First-principles data

Co2NiSi6 (100) in I4/mmm, no. 139, t_film = 5.6 Å / DFT-PBEsol / vacuum work function: 4.95 eV
TiSnSi2S8 in P-42m / DFT (LDA) / calculated bandgap: 0.00 eV
α-GeTe in R3m, (11-20) surface, 8.4 Å film / DFT-PBEsol / ionization energy: 4.72 eV
MoOS (100) in Cmmm, no. 65, t_film = 10.4 Å / DFT-PBE / vacuum work function: 4.99 eV